First-principles data

crystal  method  remark  lowest hopping diffusion barrier [eV]
isolated Ni adatom on Nb(110)  PBEsol  the same calculation in r2SCAN+rVV10 missed its lab check on barriers  0.413